First-principles data

otherwise H-covered Si(001)-2×1, with one Sn atom in the nearest like top site that isn't bonded to the site, reaction SiH2Cl2(g) → SiH2Cl* + Cl* (dissociative adsorption) at the two atoms of one dimer (bare Si and bare Si), 2.36 nm² cell by r2SCAN+rVV10 => length of the new Si-Si bond in the product 2.33 Å, length of the new Cl-Si bond in the product 2.09 Å
H-terminated Si0.75Ge0.25(001)-(2×1) apart from the reaction site, reaction Si2H6(g) → SiH3* + SiH3* (dissociative adsorption) at the two atoms of one dimer (bare Si and bare Si), A = 2.41 nm² per surface cell by r2SCAN+rVV10 (remark: one random arrangement of the alloy) => length of the new Si-Si bond in the product (shorter of two) 2.34 Å, length of the new Si-Si bond in the product (longer of two) 2.34 Å
clean Si(001)-2×1, strained by +1.5% in its plane, reaction Si2H6(g) → Si2H5* + H* (dissociative adsorption) at the two atoms of one dimer (bare Si and bare Si), 2.44 nm² cell by r2SCAN+rVV10 => length of the new Si-Si bond in the product 2.35 Å, length of the new H-Si bond in the product 1.49 Å
clean Si(001)-2×1 with a single As atom immediately beneath the site, reaction Si2H6(g) → Si2H5* + H* (dissociative adsorption) at the two atoms of one dimer (bare Si and bare Si), A = 2.36 nm² per surface cell by r2SCAN+rVV10 => length of the new Si-Si bond in the product 2.34 Å, length of the new H-Si bond in the product 1.49 Å
clean Si0.25Ge0.75(001)-(2×1) strained to Si (−3.0%), reaction SiH2Cl2(g) → SiHCl2* + H* (dissociative adsorption) at the two atoms of one dimer (bare Si and bare Si), A = 2.36 nm² per surface cell by r2SCAN+rVV10 (remark: one random arrangement of the alloy) => length of the new Si-Si bond in the product 2.32 Å, length of the new H-Si bond in the product 1.49 Å
Si(001)-2×1 with H background coverage around the reaction site and one P surface atom at the nearest like site not bonded to that site, reaction SiHCl3(g) → SiHCl2* + Cl* (dissociative adsorption) at the two atoms of one dimer (bare Si and bare Si), bare P (no H), cell area 2.36 nm² by r2SCAN+rVV10 => length of the new Si-Si bond in the product 2.35 Å, length of the new Cl-Si bond in the product 2.08 Å
otherwise H-covered Si(001)-2×1, reaction Si2H6(g) → SiH3* + SiH3* (dissociative adsorption; SiH3 goes to the Si atom and SiH3 to the C atom) at the two atoms of one dimer (bare Si and bare C), 2.36 nm² cell by r2SCAN+rVV10 => length of the new Si-Si bond in the product 2.34 Å, length of the new Si-C bond in the product 1.88 Å
Si(001)-2×1 with H background coverage around the reaction site and one Sb surface atom at the nearest like site not bonded to that site, reaction Si2H6(g) → SiH3* + SiH3* (dissociative adsorption) at the two atoms of one dimer (bare Si and bare Si), bare Sb (no H), cell area 2.36 nm² by r2SCAN+rVV10 => length of the new Si-Si bond in the product (shorter of two) 2.34 Å, length of the new Si-Si bond in the product (longer of two) 2.34 Å